Computed values

Hg2SnI2 (space group Cmmm) by r²SCAN+rVV10 → mean Bader atomic volume of mercury 33.9 Å3, mean Bader atomic volume of tin 23.8 Å3, mean Bader atomic volume of iodine 44.2 Å3
Nb3WMo (space group C2/m) by DFT-r2SCAN → mean Bader atomic volume of niobium 15.6 Å3, mean Bader atomic volume of tungsten 20.0 Å3, mean Bader atomic volume of molybdenum 18.2 Å3
Sr2Zn4InSi3 (space group P-4m2) by DFT-r2SCAN → mean Bader atomic volume of strontium 18.6 Å3, mean Bader atomic volume of zinc 17.1 Å3, mean Bader atomic volume of indium 23.6 Å3, mean Bader atomic volume of silicon 23.9 Å3
LaP3Sc2 (space group P-3m1) by DFT-r2SCAN → mean Bader atomic volume of lanthanum 21.1 Å3, mean Bader atomic volume of scandium 11.0 Å3, mean Bader atomic volume of phosphorus 28.9 Å3
AgGaZn4 (space group C2/c) by DFT-r2SCAN → mean Bader atomic volume of silver 18.5 Å3, mean Bader atomic volume of zinc 15.0 Å3, mean Bader atomic volume of gallium 16.7 Å3
K2NiRhF6 (space group I4/mmm) by r²SCAN+U → mean Bader atomic volume of potassium 18.4 Å3, mean Bader atomic volume of nickel 8.4 Å3, mean Bader atomic volume of rhodium 14.3 Å3, mean Bader atomic volume of fluorine 13.4 Å3
GaInSr2Te5 (space group Cmc21) by r²SCAN+rVV10 → mean Bader atomic volume of strontium 20.7 Å3, mean Bader atomic volume of indium 21.0 Å3, mean Bader atomic volume of gallium 17.5 Å3, mean Bader atomic volume of tellurium 42.8 Å3
Ca3IrO6 (space group R-3) by DFT-r2SCAN → mean Bader atomic volume of calcium 12.0 Å3, mean Bader atomic volume of iridium 10.7 Å3, mean Bader atomic volume of oxygen 15.2 Å3
C2H15MgNO11S (space group P-1) by r²SCAN+rVV10 → mean Bader atomic volume of nitrogen 11.9 Å3, mean Bader atomic volume of hydrogen 2.4 Å3, mean Bader atomic volume of magnesium 4.6 Å3, mean Bader atomic volume of carbon 6.3 Å3, mean Bader atomic volume of oxygen 16.8 Å3, mean Bader atomic volume of sulfur 3.5 Å3
Mn2NZn (space group Cmcm) by DFT-r2SCAN → mean Bader atomic volume of manganese 10.8 Å3, mean Bader atomic volume of zinc 15.3 Å3, mean Bader atomic volume of nitrogen 10.1 Å3
Sr5V3O12(O2) (space group P63/m) by DFT-r2SCAN → mean Bader atomic volume of strontium 16.8 Å3, mean Bader atomic volume of vanadium 7.5 Å3, mean Bader atomic volume of oxygen 15.6 Å3
AgAlGeTe4 (space group I-4) by r²SCAN+rVV10 → mean Bader atomic volume of silver 24.7 Å3, mean Bader atomic volume of aluminum 8.9 Å3, mean Bader atomic volume of germanium 20.6 Å3, mean Bader atomic volume of tellurium 40.5 Å3
AlCuSc2 (space group Amm2) by DFT-r2SCAN → mean Bader atomic volume of scandium 13.0 Å3, mean Bader atomic volume of copper 25.7 Å3, mean Bader atomic volume of aluminum 24.2 Å3
Al2B2O7Sr (space group R32) by DFT-r2SCAN → mean Bader atomic volume of strontium 17.0 Å3, mean Bader atomic volume of aluminum 3.6 Å3, mean Bader atomic volume of boron 1.6 Å3, mean Bader atomic volume of oxygen 18.3 Å3
F5N3OZr4 (space group P21/c) by DFT-r2SCAN → mean Bader atomic volume of zirconium 10.3 Å3, mean Bader atomic volume of oxygen 12.2 Å3, mean Bader atomic volume of nitrogen 12.9 Å3, mean Bader atomic volume of fluorine 11.4 Å3
Ge2I6Pb (space group R-3m) by r²SCAN+rVV10 → mean Bader atomic volume of lead 25.9 Å3, mean Bader atomic volume of germanium 19.6 Å3, mean Bader atomic volume of iodine 45.4 Å3
AlC2SeTi4 (space group P-6m2) by DFT-r2SCAN → mean Bader atomic volume of titanium 9.6 Å3, mean Bader atomic volume of aluminum 23.5 Å3, mean Bader atomic volume of carbon 13.6 Å3, mean Bader atomic volume of selenium 20.4 Å3
Al2LaPt4Zn (space group R-3m) by DFT-r2SCAN → mean Bader atomic volume of lanthanum 21.4 Å3, mean Bader atomic volume of platinum 24.5 Å3, mean Bader atomic volume of zinc 9.5 Å3, mean Bader atomic volume of aluminum 6.1 Å3
CoLiSbSc (space group F-43m) by DFT-r2SCAN → mean Bader atomic volume of lithium 3.1 Å3, mean Bader atomic volume of scandium 11.4 Å3, mean Bader atomic volume of cobalt 17.6 Å3, mean Bader atomic volume of antimony 27.8 Å3
GaP2Se3Y6 (space group C2/m) by DFT-r2SCAN → mean Bader atomic volume of yttrium 15.9 Å3, mean Bader atomic volume of gallium 33.5 Å3, mean Bader atomic volume of phosphorus 31.1 Å3, mean Bader atomic volume of selenium 32.4 Å3
alpha-BiO6Pb2V by r²SCAN+rVV10 → mean Bader atomic volume of lead 22.1 Å3, mean Bader atomic volume of bismuth 19.2 Å3, mean Bader atomic volume of vanadium 7.5 Å3, mean Bader atomic volume of oxygen 14.9 Å3
RbLiZrS3 (space group P21/m) by DFT-r2SCAN → mean Bader atomic volume of rubidium 27.8 Å3, mean Bader atomic volume of lithium 3.3 Å3, mean Bader atomic volume of zirconium 12.7 Å3, mean Bader atomic volume of sulfur 33.0 Å3
Br5ClRb2Sn (space group I4mm) by r²SCAN+rVV10 → mean Bader atomic volume of rubidium 29.0 Å3, mean Bader atomic volume of tin 13.9 Å3, mean Bader atomic volume of bromine 37.0 Å3, mean Bader atomic volume of chlorine 33.0 Å3
ThNi (space group Pnma) by DFT-r2SCAN → mean Bader atomic volume of thorium 24.3 Å3, mean Bader atomic volume of nickel 18.6 Å3
Zn2V3O8 (space group C2/m) by r²SCAN+U → mean Bader atomic volume of zinc 9.8 Å3, mean Bader atomic volume of vanadium 6.8 Å3, mean Bader atomic volume of oxygen 12.3 Å3
CaCuGeO4·H2O (space group P21/c) by r²SCAN+U → mean Bader atomic volume of calcium 11.8 Å3, mean Bader atomic volume of copper 13.3 Å3, mean Bader atomic volume of germanium 7.7 Å3, mean Bader atomic volume of oxygen 15.1 Å3, mean Bader atomic volume of hydrogen 1.5 Å3
Au2CaSb2 (space group P21/m) by r²SCAN+rVV10 → mean Bader atomic volume of calcium 14.8 Å3, mean Bader atomic volume of gold 26.5 Å3, mean Bader atomic volume of antimony 28.3 Å3
Nb2Ta3W (space group P21/m) by DFT-r2SCAN → mean Bader atomic volume of tantalum 17.7 Å3, mean Bader atomic volume of niobium 16.4 Å3, mean Bader atomic volume of tungsten 20.1 Å3
O3VY (space group C2/c) by r²SCAN+U → mean Bader atomic volume of yttrium 12.4 Å3, mean Bader atomic volume of vanadium 7.8 Å3, mean Bader atomic volume of oxygen 12.3 Å3
Cs2F5Ga (space group P4/mmm) by DFT-r2SCAN → mean Bader atomic volume of cesium 34.2 Å3, mean Bader atomic volume of gallium 6.5 Å3, mean Bader atomic volume of fluorine 15.2 Å3
AgAu2Sc4Zn (space group R-3m) by DFT-r2SCAN → mean Bader atomic volume of scandium 11.5 Å3, mean Bader atomic volume of silver 25.0 Å3, mean Bader atomic volume of gold 30.5 Å3, mean Bader atomic volume of zinc 22.0 Å3
Au5Mg4Sn (space group P4/mmm) by DFT-r2SCAN → mean Bader atomic volume of magnesium 5.7 Å3, mean Bader atomic volume of gold 28.0 Å3, mean Bader atomic volume of tin 20.6 Å3